First-principles data

Crystal	Symmetry	Method	Shear modulus G [GPa]	E-modulus [GPa]	observed
alpha-SnSe	Pnma	r2SCAN+rVV10	20	48	shear modulus 16 GPa (α), Young's modulus 39 GPa (α)
AgVTeO₆	#163	r2SCAN+U	28	75	-
MgMn₂As₂	#164	r2SCAN meta-GGA	29	76	-
La₃B₂N₄	#71	r2SCAN+rVV10	81	206	-
Sc₃InN₂	#194	r2SCAN meta-GGA	93	226	-
AgMgInSe3	Cm	r2SCAN meta-GGA	14	39	-
hexagonal perovskite Ba₃MgRu₂O₉	-	r2SCAN meta-GGA	62	158	-
CdZnSn₂Sb₄	#82	r2SCAN+rVV10	23	60	-
Cu₂Ta₂O₇	#2	r2SCAN+U	40	104	-
SrIr₂GaSi	#129	r2SCAN meta-GGA	62	163	-
TiMnGa₂	#123	r2SCAN meta-GGA	63	158	-
RuZn	#187	r2SCAN meta-GGA	82	215	-
CrBr3	P63/mcm	r2SCAN+U+rVV10	7	19	-
AgCdInSe₃	#122	r2SCAN+rVV10	13	36	-
2H delafossite AgCoO₂	-	r2SCAN+rVV10	58	158	-
Cd₃ZnS₄	#121	r2SCAN meta-GGA	21	56	-